Simulation summary

Crystal & Space group & Theory & Result & lab value \\
\hline
monoclinic Cr$_2$BrCl$_2$F & Pm & r2SCAN+rVV10 & mass density 3.40 g/cm³; E$_{compound}$ − E$_{competing}$ phases 95 meV atom⁻¹; E$_{coh}$ 3.65 eV atom⁻¹ & - \\
NbO(PO4) & P4/nmm & DFT (r2SCAN) & mass density 3.98 g/cm³; E$_{compound}$ − E$_{competing}$ phases 30 meV atom⁻¹; E$_{coh}$ 6.10 eV atom⁻¹ & - \\
elpasolite Rb$_2$NaYF$_6$ & - & DFT (r2SCAN) & mass density 3.83 g/cm³; E$_{coh}$ 4.78 eV atom⁻¹ & - \\
CaTaSbO6 & P312 & DFT (r2SCAN) & mass density 6.04 g/cm³; E$_{compound}$ − E$_{competing}$ phases 63 meV atom⁻¹; E$_{coh}$ 5.91 eV atom⁻¹ & - \\
tetragonal ZrAlSi & I4$_1$/amd & DFT (r2SCAN) & mass density 4.64 g/cm³; E$_{compound}$ − E$_{competing}$ phases 108 meV atom⁻¹; E$_{coh}$ 5.21 eV atom⁻¹; D(E$_F$) 0.41 per eV per atom & - \\
cubic CoNiAl$_2$ & Fm$\bar{3}$m & DFT (r2SCAN) & mass density 6.09 g/cm³; E$_{compound}$ − E$_{competing}$ phases -8 meV atom⁻¹; E$_{coh}$ 4.75 eV atom⁻¹; D(E$_F$) 0.21 per eV per atom & - \\
Ba3SnH5 & R-3m & DFT (r2SCAN) & mass density 4.16 g/cm³; E$_{compound}$ − E$_{competing}$ phases 41 meV atom⁻¹; E$_{coh}$ 2.94 eV atom⁻¹; D(E$_F$) 0.05 per eV per atom & - \\
Na2S & P63/mmc & DFT (r2SCAN) & mass density 2.15 g/cm³; E$_{compound}$ − E$_{competing}$ phases 97 meV atom⁻¹; E$_{coh}$ 2.88 eV atom⁻¹ & Na2S (antifluorite, Fm-3m): cohesive energy = 207.4 kcal/mol; Na2S (cubic, Fm-3m): density = 1.856 g/cm³ (287 K) \\
hexagonal ThIr$_3$B$_2$ & P6/mmm & DFT (r2SCAN) & mass density 16.48 g/cm³; E$_{compound}$ − E$_{competing}$ phases 18 meV atom⁻¹; E$_{coh}$ 7.33 eV atom⁻¹; D(E$_F$) 0.36 per eV per atom & - \\
monoclinic ordered RbBa$_{0.5}$Ca$_{0.5}$F$_3$ & P2$_1$ & DFT (r2SCAN) & mass density 3.81 g/cm³; E$_{coh}$ 4.73 eV atom⁻¹ & - \\
tetragonal LuIrSi$_3$ & I4mm & DFT (r2SCAN) & mass density 9.03 g/cm³; E$_{compound}$ − E$_{competing}$ phases 45 meV atom⁻¹; E$_{coh}$ 5.83 eV atom⁻¹; D(E$_F$) 0.23 per eV per atom & - \\
monoclinic NbOCl$_3$ & Cc & r2SCAN+rVV10 & mass density 3.09 g/cm³; E$_{compound}$ − E$_{competing}$ phases 128 meV atom⁻¹; E$_{coh}$ 4.56 eV atom⁻¹ & NbOCl3 (P42/mnm): density = 3.05 g/cm³ \\